Computed values

Rh2O3(II)-type Al2O3 | HSE06 | calculated Eg^dir: 7.280 eV [expt.: Al2O3 (hR10, R-3c): band gap 8.7 eV (ceramic, >99% purity)]
AsCa2Cd2I2Sb (Fmm2, no. 42) | WC | CBM effective mass: 0.22 m₀
InTe (Fm-3m, no. 225), neutral Te vacancy (V_Te), 32-atom host supercell, In-rich regime | PBEsol | ΔEf: 0.92 eV
Pt4GeSi3 (P21/m) | r2SCAN | lattice parameter a: 8.247 Å | cell length b: 3.624 Å | unit-cell parameter c: 8.282 Å | conventional-cell β: 93.39 deg
(100) O6SnSr2Zr surface (P4/mbm, no. 127), 5.8 Å thick layer | PBE | CBM depth below vacuum: 2.75 eV
Ge5Si3Sn2 (I-4m2, no. 119), Sb atom occupying a Si lattice site (Sb_Si) (site 2 of 2), 1 out of 9 | PBEsol | substitution energy E_sub: 0.61 eV
(001) GeNiRuSi surface (P21, no. 4), 14.3 Å thick layer | PBE | γ_surf: 1.54 J m-2
(111) Pd surface (Fm-3m, no. 225), 4.6 Å thick layer | r2SCAN (remark: doubtful: it includes the strain energy of another functional's geometry) | γ_surf: 1.51 J m-2 [expt.: Pd (fcc, Fm-3m): mean surface energy 2.1 J/m²]
(0001) Ag surface (R-3m, no. 166), 4.9 Å thick layer | SCC-DFTB (tight binding) | density of states within about 0.2 eV of the Fermi energy: 0.340 states/eV per atom
A15 Nb3Pb (Pm-3n, no. 223) | PBE | lattice parameter a: 5.369 Å [expt.: a = 5.27 Å (Cr3Si type)]
Co2Ta (R-3m, no. 166), neutral Ta vacancy (V_Ta), 24-atom simulation cell, +1% equibiaxial strain parallel to (111) | PBEsol | density of states within about 0.4 eV of the Fermi energy: 1.404 states/eV per atom | spin polarization near the Fermi level: -17.26 % | net spin magnetisation per cell: 6.439 μ_B | highest spin moment of any atom: 0.634 μ_B
wurtzite AlN (P63mc, no. 186), neutral Al self-interstitial (Al_i), N-rich chemical potentials, 36 atoms per supercell, biaxial ε∥ = -1.5% in (0001) | PBE | ΔEf: 12.71 eV
Al2N5Ti3 (C2/m, no. 12) | r2SCAN | mean separation ⟨d⟩ between aluminum and its 6 closest neighbors: 2.033 Å
(100) AuCl4K surface (I4/mcm, no. 140), 7.1 Å thick layer | PW91 (remark: doubtful: it includes the strain energy of another functional's geometry) | γ_surf: 0.07 J m-2
wulfenite (MoO4Pb), (001) surface plane, 9.0 Å thick layer | r2SCAN+rVV10 | valence band maximum below the vacuum level: 7.09 eV
(100) AsBInP surface (Pmn21, no. 31), 3.7 Å thick layer | HSE06@PBE | valence band maximum below the vacuum level: 5.81 eV
Ca2NCl (R-3m), O substituting for N, 1 in 7 | PBE (remark: doubtful: it includes the strain energy of another functional's geometry) | substitution energy E_sub: -2.16 eV
(100) HfN6Ti3Zr2 surface (C2/m, no. 12), 4.7 Å thick layer | PBEsol | γ_surf: 2.85 J m-2
TiGe2, (001) film, about 11 Å thick, with Si for the outermost Ti | PBE | density of states within about 0.2 eV of the Fermi energy: 0.408 states/eV per atom
Sr2HfTiO6 (I4/m), neutral Ti-on-Sr antisite, 30-atom cell | AM05 (remark: doubtful: the moment doesn't fit the electron count, so bands are partly filled on this k-mesh) | net spin magnetisation per cell: 1.875 μ_B | highest spin moment of any atom: 0.950 μ_B
(11-20) CuPt-ordered AsGa2P surface, 7.8 Å thick layer | PBE | valence band maximum below the vacuum level: 5.18 eV
GaInN4O2P2 (P1, no. 1) | GW (G0W0 from PBE) | calculated energy gap: 4.83 eV
(100) AgAl3Cu2 surface (C2, no. 5), 9.1 Å thick layer | PET-OMat-S (machine-learned potential) | γ_surf: 0.59 J m-2
zinc-blende BP | HSE06@PBE | calculated energy gap: 1.97 eV [expt.: band gap 2.0 eV (298 K)]
FeAl, (110) film, about 8 Å thick, with Rh for the outermost Al | RPBE | WF: 4.14 eV
I3InPb (Cmcm, no. 63) | PET-OMAD-S (machine-learned potential) | ΔHf: -0.67 eV per atom
SSeTi (P63mc, no. 186), ultrathin sheet, number of layers: 2 | PBE+D3(BJ) (remark: doubtful) | WF: 5.38 eV
H4K2Na2S3Se (Cm, no. 8) | PBE | hole effective mass (harmonic mean over directions): 0.978 m₀ | ΔH_mix relative to KNaH2S2 (Pm) and KNaH2Se2 (Pm): 0.347 meV/atom
Al4NP3 (P-43m, no. 215) | PBEsol | CBM effective mass: 0.22 m₀
BiSbSTe2 (R3m) | r2SCAN+rVV10 | hole effective mass (harmonic mean over directions): 0.107 m₀
(0001) Au3La surface (P63/mmc, no. 194), 9.4 Å thick layer | PBEsol | mean distance to the closest neighbouring atom: 2.941 Å | vertical distance between the film's topmost and bottommost nuclei: 7.001 Å | closest atom–atom distance: 2.895 Å
(0001) 4H-Ge surface (P63/mmc, no. 194), 6.6 Å film with H-terminated surfaces | r2SCAN+D3(BJ) | valence band maximum below the vacuum level: 4.77 eV